β-H2CdO2, -1.5% uniaxial strain along [0001] / DFT-LDA / average high-frequency dielectric constant: 3.742 / isotropically averaged refractive index n(λ → ∞): 1.934 / birefringence Δn (ne − no): -0.233 / lowest zone-center optical phonon frequency (negative if imaginary): 257.8 1/cm; vs measured: unstrained H2CdO2 (P-3m1): refractive index = 1.802 (at 589 nm, middle principal value)
AlNbO4 in Pbcn, -2.4% biaxial strain in the (001) plane / r2SCAN meta-GGA / me*: 1.20 mₑ
ScTaAl2 in Pmn2_1, +1% biaxial strain in the (001) plane / LAK / D(E) averaged from about 0.2 eV below to about 0.2 eV above EF: 0.525 states/eV per atom
CdNi3O4 in Pm-3m / DFT-LDA (remark: doubtful) / magnetization M: 0.00 μB per atom